Simulation summary

When Sr2NCl in R-3m (+2% biaxial strain in the (0001) plane, other dimensions held) is calculated with CHGNet 0.3.0+D3(BJ) (machine-learned potential), the strain energy per atom is 5.788 meV/atom and the average in-plane stress (tensile positive) is 1.895 GPa.